Calculated properties

a shorted capacitor of polar (Pca21) Hf0.5Zr0.5O2 (001) between W(110) electrodes, 8 cation planes thick, ordered alloy, bcc W strained to fit the film, abrupt single-domain model, polarization counted from cubic fluorite, with 1/2 N added for each outermost cation at its top interface, polarized toward the top interface, planes counted from the interface that the polarization points away from by r²SCAN+rVV10 (remark: not checked against measurements) -> mean cation Bader charge in cation plane 7 2.67 e, mean cation Bader charge in cation plane 8 2.44 e